When orthorhombic AlCoRhNi (Pmmm, no. 47) is calculated with PBEsol+DMFT, the calculated band gap is 0.0 eV.